Calculated properties

LiCrTe2 (space group R-3m, no. 166) | HSE06 | E_form: -0.63 eV/atom
LaCdPS (space group R-3m, no. 166) | PBEsol | E_form: -1.19 eV/atom
Y6Ir4AgAu (space group I4/mmm) | LDA (remark: doubtful: it includes the strain energy of another functional's geometry) | E_form: -0.75 eV/atom
V2Re2S3Te5 (space group P3m1) | r2SCAN+rVV10 (remark: doubtful) | E_form: -0.31 eV/atom